tetragonal HfZrGeTiO8 [I-4, tetragonal], neutral Zr-on-Ge antisite (Zr_Ge), 60-atom supercell, elemental reference states / r²SCAN / formation energy: -4.68 eV
Bi3SbTe6, 2D slab / PBE / lattice constant a: 4.396 Å / lattice constant b: 7.626 Å / mean distance to the nearest neighbour: 3.083 Å / height between the outermost atoms: 7.555 Å / mean distance from Bi to its 6 nearest neighbours: 3.179 Å
cubic double perovskite Ba2YNbO6, (110) face, 11.9 Å thick / r²SCAN / ionization energy: 5.42 eV
hexagonal WC [P-6m2] / LAK / density of states within about 0.4 eV of the Fermi level: 0.123 states/eV per atom
Al [Fm-3m] / PBEsol / bulk modulus: 82 GPa; vs expt.: bulk modulus 75 GPa (adiabatic)
tetragonal ordered Sc0.6In0.2Al0.2N [I4mm, tetragonal], (110) face, 6.7 Å thick / PBE / ionization energy: 3.63 eV
orthorhombic AgTlTe [Pnma, orthorhombic], (010) face, 7.4 Å thick / PBEsol / computed smallest direct gap: 1.016 eV
WVC2 [Pmm2] / MACE-MPA-0 (machine-learned potential) / formation energy: -0.18 eV per atom
Co2CuAl, (001) film, about 8 Å thick (on the ordered crystal's own axes) / WC / magnetic moment: 0.57 μB per atom
trigonal Ga3P2As [P3m1, trigonal], (11-20) face, 5.8 Å thick / WC / surface energy: 0.83 J/m²
zinc-blende BSb, Si substitutional on B (Si_B), substitution level 1/16 / r²SCAN+D3(BJ)-ATM (remark: doubtful) / net spin moment of the cell: 0.333 μB / largest spin moment on one atom: 0.017 μB
orthorhombic ordered Ga0.6Al0.4P0.4As0.6 [Imm2, orthorhombic], (100) face, 8.0 Å thick / PBE / surface energy: 0.68 J/m²
rammelsbergite (NiAs2) [Pnnm, orthorhombic], (010) face, 11.5 Å thick / PBE / work function: 4.68 eV
layered alpha-LiAlO2, (11-20) face, 4.2 Å thick / r²SCAN+D4 / electron affinity: 2.37 eV
hexagonal ordered Ge0.75Si0.25 [P-6m2, hexagonal], neutral vacancy on the Ge sublattice (V_Ge) (site 3 of 3), supercell of 32 atoms / r²SCAN / mean outward shift of the defect site's first shell of neighbours: -0.127 Å / largest shift of a host atom: 0.222 Å
PbCdTe2 [R-3m], (11-20) surface, 8.8 Å film / PBEsol / ionization energy: 4.74 eV